Calculated properties

Cr2N (space group P2/c)
functional: r2SCAN meta-GGA
net magnetization: 0.00 Bohr magnetons per atom

Sc3Fe (space group Cmcm)
functional: r2SCAN meta-GGA
net magnetization: 0.00 Bohr magnetons per atom

monoclinic I4MgMn (space group C2/m)
functional: r²SCAN+U+rVV10
net magnetization: 0.00 Bohr magnetons per atom

LaIn2PuTe4 (space group P2/m)
functional: r²SCAN+rVV10
net magnetization: 0.00 Bohr magnetons per atom

hexagonal Bi3Ga3Y10 (space group P-62m)
functional: r2SCAN meta-GGA
net magnetization: 0.06 Bohr magnetons per atom

tetragonal Cu3FePt4 (space group P4/mmm)
functional: r2SCAN meta-GGA
net magnetization: 0.53 Bohr magnetons per atom

tetragonal F6LuMn (space group I4/mmm)
functional: r²SCAN+U
net magnetization: 0.00 Bohr magnetons per atom

tetragonal CoMnTa4 (space group I422)
functional: r2SCAN meta-GGA
net magnetization: 0.32 Bohr magnetons per atom